Calculated properties

monoclinic zirconium(IV) oxide, Ag_Zr center, q = -2, S = 1/2, approximately C1 symmetry
functional: DD-PBE0 on HSE06 geometries
sum of Ag atomic spin populations: 0.51 electrons
sum of O atomic spin populations: 0.47 electrons
sum of Zr atomic spin populations: 0.01 electrons

beta-trisilicon tetranitride, Ag_Si center, -1 charge state, spin-1, near-Cs symmetry
functional: r2SCAN on HSE06 geometries
sum of Ag atomic spin populations: 0.61 electrons
sum of N atomic spin populations: 1.34 electrons
sum of Si atomic spin populations: 0.06 electrons